When ordered W0.75Mo0.25 (space group #40) is calculated with optB88-vdW (remark: doubtful: it includes the strain energy of another functional's geometry), the ΔHf is 0.1 eV atom⁻¹.
When Sc4InYN6 (space group C2/m) is calculated with rev-vdW-DF2 (remark: doubtful: it includes the strain energy of another functional's geometry), the ΔHf is -1.7 eV atom⁻¹.
When Ti2TaZrN4 (space group I4/mmm) is calculated with MACE-MPA-0 (machine-learned potential), the ΔHf is -1.5 eV atom⁻¹.
We ran r²SCAN+SOC on LiMgLaPd2 (space group #119) and found that its ΔHf is -0.6 eV atom⁻¹.